Q: What does optB86b-vdW give for cubic Pt<sub>3</sub>Rh [Pm-3m]?
A: The atomic volume is 15.0 Å³/atom.